First-principles data

At the PET-MAD-S 1.6 (machine-learned potential) level, CuZn6 (space group Fm-3m) shows a bulk modulus of 86 GPa.
According to DFT-HSE06, tetragonal Al6AgLa (space group P4/mmm, #123) has an electronic density of states near the Fermi level (within about 0.2 eV) of 0.204 states/eV per atom.
According to mBEEF, TiMoRu3Ni3 (space group P4mm) has an average volume per atom of 12.7 A^3/atom.
At the DFT-HSE06 level, orthorhombic Sn3MgSe4 (space group Cmmm, #65) shows an average volume per atom of 25.7 A^3/atom.
According to DFT-PBEsol, Mg2SiO4 (space group Fddd) has a lowest Γ-point phonon frequency excluding acoustic modes (imaginary reported as negative) of 82.88 1/cm.
At the DFT-PBEsol level, tetragonal AgMgSr2 (space group P4mm, #99) (remark: without LO-TO splitting) shows a highest Γ-point phonon frequency of 203 1/cm.
At the BEEF-vdW level, ZrS2Br2 (space group C2/m) shows a harmonic average of the effective mass of holes over crystal directions of 3.240 m0, an arithmetic mean of the Voigt and Reuss shear moduli of 8.25 GPa, a Hill Young's modulus E_H of 21.27 GPa and a Voigt-Reuss-Hill Poisson ratio ν_VRH of 0.290.
According to DFT-PBEsol, trigonal Cu3LiSSe (space group P3m1, #156) has a formation energy of -0.27 eV atom⁻¹.
At the DFT-r2SCAN level, trigonal CMo2 (space group P-3m1, #164) ((10-10) plane strained biaxially by +1.5%) (remark: without LO-TO splitting) shows a highest Γ-point phonon frequency of 602 1/cm.
At the DFT-HSE06 level, trigonal In2LaGe2 (space group P-3m1, #164) shows an electronic density of states near the Fermi level (within about 0.2 eV) of 0.314 states/eV per atom.
According to SCAN, tetragonal AlAgSiS4 (space group I-4, #82) has an average electron effective mass of 0.37 m0.
At the DFT (LDA) level, rhombohedral CuCNSe (space group R3m, #160) shows a lowest Γ-point phonon frequency excluding acoustic modes (imaginary reported as negative) of 122.3 1/cm.
At the DFT-r2SCAN level, monoclinic ordered Mg0.25Cd0.5Hg0.25S (space group Pm, #6) (remark: without LO-TO splitting) shows a highest Γ-point phonon frequency of 337 1/cm.
At the optB88-vdW level, cubic GaPtZrLi (space group F-43m, #216) ((001) plane strained biaxially by +4.5%) shows a calculated E_g of 1.17 eV.
At the r2SCAN+rVV10 level, MgHfZn (space group I4mm) shows an electronic density of states near the Fermi level (within about 0.2 eV) of 0.557 states/eV per atom, a Fermi velocity averaged over the Fermi surface of 4.832 10⁵ m/s, a Drude ħω_p (rms average over x, y and z) of 4.467 eV, an unscreened plasma energy in the basal plane of 5.112 eV, an intraband plasma frequency ω_p (E ∥ c) of 2.757 eV and an orientationally averaged ρλ figure of merit of 13.17 10⁻¹⁶ Ω m².
At the DFT-PBEsol level, triclinic BeMg3P2N6 (space group P1, #1) shows a harmonic average of the effective mass of holes over crystal directions of 1.255 m0, an arithmetic mean of the Voigt and Reuss shear moduli of 97.14 GPa, a Hill Young's modulus E_H of 245.2 GPa, a maximum phonon frequency at Γ (simulation cell) of 1051 1/cm, an energy relative to the composition-weighted average of Mg2PN3 and Be2PN3 in their Cmc21 forms of 38.54 meV per atom and a Voigt-Reuss-Hill Poisson ratio ν_VRH of 0.262.
At the MS-B86bl level, MgZn2O3 (space group P3m1) shows an average volume per atom of 12.3 A^3/atom.
According to DFT-r2SCAN, tetragonal Al4Pd3Fe (space group P4/mmm, #123) has a calculated E_g of 0.00 eV.
At the rVV10 level, Hf4S5Te3 (space group P3m1) shows an electronic density of states near the Fermi level (within about 0.4 eV) of 0.282 states/eV per atom, an arithmetic mean of the Voigt and Reuss shear moduli of 18.39 GPa, a Hill Young's modulus E_H of 46.73 GPa, an elastic tensor component C11 of 99.48 GPa, an elastic tensor component C12 of 22.06 GPa and an elastic tensor component C13 of 13.40 GPa.
According to DFT-HSE06, rhombohedral ordered CoSbTe0.25Se0.75 (space group R3, #146) has a formation energy of -0.27 eV atom⁻¹.
At the DFT-HSE06 level, trigonal InZn3LaBa (space group P3m1, #156) shows a calculated E_g of 0.00 eV.
According to HSEsol+SOC, MgHgBeS3 (space group Imm2) has an average volume per atom of 20.0 A^3/atom.
At the DFT-r2SCAN level, FePd2Cu (space group P4/mmm) shows an average volume per atom of 13.5 A^3/atom.
At the PET-MAD-S 1.6 (machine-learned potential) level, rhombohedral ordered Hg0.8Mg0.2S (space group R3m, #160) (remark: without LO-TO splitting) shows a highest Γ-point phonon frequency of 357 1/cm.